Simulation summary

a single Si adatom on Cu(111)
functional: RPBE
remark: the same calculation in r2SCAN+rVV10 missed its lab check on barriers
surface migration energy by the hopping mechanism, easiest direction: 0.056 eV